{"compound": "alpha-quartz SiO2", "space_group": "P3221", "system": "interstitial C, charge 0, C1 symmetry, local vibrational mode: the highest of 2, mainly a stretch of O-C", "method": "r2SCAN meta-GGA", "remark": "its lab check passed, but had no case like this", "harmonic wavenumber [cm-1]": 1652, "harmonic wavenumber (¹³C in place of ¹²C at the defect's C) [cm-1]": 1616, "harmonic wavenumber (¹⁸O in place of ¹⁶O at an O 1.23 Å from the defect's C) [cm-1]": 1612}
{"compound": "surface-hydroxylated α-Al2O3(0001) with bridge-bonded OH at an areal density of 15.3 nm⁻²", "system": "band of the bend of OH bonded to two Al (the 2nd highest in wavenumber of 3 such; one mode per cell) at the reacting site before the step O-H* + MoF6 → O-MoF5* + HF, 1.4 nm² cell", "method": "r²SCAN+rVV10", "remark": "such values missed their lab check in r2SCAN+rVV10; less sure, as it couples to atoms that were held", "harmonic wavenumber [cm-1]": 811, "harmonic wavenumber with D in place of H [cm-1]": 640}
{"compound": "Si(110) slab with H atoms on the remaining surface sites", "system": "band of the bend of SiH bonded to Si (one mode per cell) at the reacting site after the step Si2H5* → SiH* + SiH4(g) (at two bonded surface atoms (Si-Si2H5 and Si-H)), 1.3 nm² cell", "method": "rev-vdW-DF2", "remark": "the product may have lower forms", "harmonic wavenumber [cm-1]": 542}
{"compound": "beta-silicon nitride", "system": "P_Si–P_Si, charge -2, C1 symmetry, local vibrational mode: the 3rd highest of 4 found about its light atoms, in a phonon gap", "method": "HSE06 at r²SCAN's lattice", "remark": "its lab check passed, but had no case like this; further local modes may be missing", "harmonic wavenumber [cm-1]": 805}
{"compound": "hydroxylated (-111) face of monoclinic-phase HfO2 with singly coordinated OH at 2.3 nm⁻² and bridging OH at 2.3 nm⁻²", "system": "band of the bend of OH bonded to two Hf (mixed with the Hf-O stretch of OH bonded to two Hf; the 5th highest in wavenumber of 5 such; one mode per cell) at the reacting site after the step (O)2HfCl2* + H2O → (O)2HfCl(OH)* + HCl (earlier: HfCl4 binds at O-H and loses Cl as HCl, then the grafted group loses Cl as HCl to another O-H), 1.3 nm² cell", "method": "rev-vdW-DF2", "remark": "such values missed their lab check in r2SCAN+rVV10; the product may have lower forms", "harmonic wavenumber [cm-1]": 550}
{"compound": "Ge(110) slab with H atoms on the remaining surface sites", "system": "gain peak (mostly the Ge-H stretch of GeH bonded to three Ge) in the infrared difference spectrum (after less before, reacting groups only, field normal to the surface, 20 cm-1 line width) of the step Si2H6(g) → Si2H5* + H* (at two bonded surface atoms (bare Ge and bare Ge)), 1.4 nm² cell", "method": "r²SCAN+rVV10", "remark": "the product may have lower forms", "harmonic wavenumber [cm-1]": 2065}
{"compound": "4H-SiC", "space_group": "P63mc", "system": "As on Si's site next to C on Si's site, 4H polytype, charge +1, C1 symmetry, local vibrational mode: the 3rd highest of 6 found about its light atoms, mostly of atoms other than the defect's C, in a phonon gap", "method": "HSE06 at r²SCAN's lattice", "remark": "its lab check passed, but had no case like this; the defect has a further local mode, which wasn't calculated", "harmonic wavenumber [cm-1]": 712}